Computed values

cubic CdHg$_3$Se$_4$ (space group P$\bar{4}$3m, #215), (001)-plane biaxial strain: -0.5% by Stillinger-Weber (force field) (remark: without LO-TO splitting) → highest phonon wavenumber at q = 0 (without LO–TO splitting) 234 1/cm
hexagonal SnGe (space group P6$_3$/mmc, #194) by DFT (PBE) → volume 25.2 Å³ per atom
orthorhombic Sc$_3$InN$_4$ (space group Cmmm, #65) by DFT-LDA → volume 11.2 Å³ per atom
trigonal NbMoS$_2$Se$_2$ (space group P3m1, #156) by PBE+D3(BJ) → calculated density 5.958 g/cc, mean NN distance 2.474 Å, lattice parameter along the a axis 3.286 Å, lattice constant c 12.25 Å, average distance from the Nb site to its 6 nearest neighbors 2.513 Å
MgNi3O4 (space group R-3m) by PW91 → maximum site-projected spin moment 1.349 μB
BeHfSi (space group P63/mmc) by DFT (PBEsol) → heat of formation -0.70 eV per atom
MgLa2O4 (space group I4/mmm) by r2SCAN meta-GGA → volume 13.5 Å³ per atom
orthorhombic InGaSe$_2$ (space group I222, #23) by DFT (PBE) (remark: doubtful: it includes the strain energy of another functional's geometry) → heat of formation -0.41 eV per atom
rhombohedral GaSc$_3$O$_6$ (space group R3, #146), (0001) in-plane biaxial strain of +1%, no out-of-plane cell relaxation by HSE06 hybrid DFT → theoretical VBM–CBM gap 6.00 eV
monoclinic In$_3$PAsSb (space group Cm, #8), (001) in-plane biaxial strain of -3.6%, no out-of-plane cell relaxation by DFT (PBEsol) → energy difference ΔE with respect to the unstrained lattice 31.65 meV atom⁻¹, half-trace of the in-plane stress tensor (compression negative) -5.113 GPa
Al2NP (space group P3m1) by DFT (PBEsol) → volume 14.9 Å³ per atom
monoclinic Co$_2$VMoO$_8$ (space group C2/m, #12) by r2SCAN meta-GGA → maximum site-projected spin moment 2.740 μB
ScBi2BO6 (space group R3) by DFT (PBEsol) → electron effective mass 1.20 m₀
SnMgSiGeN4 (space group Cm), +1% biaxial strain in the (001) plane by HSE06@PBE → theoretical VBM–CBM gap 1.80 eV
monoclinic Ga$_3$AlN$_4$ (space group Pm, #6), (001)-plane biaxial strain: -2% by GFN1-xTB (tight binding) → energy difference ΔE with respect to the unstrained lattice 6.540 meV atom⁻¹, half-trace of the in-plane stress tensor (compression negative) -4.192 GPa
orthorhombic CoNi$_3$ (space group Cmmm, #65) by MACE-MPA-0 (machine-learned potential) → heat of formation 0.01 eV per atom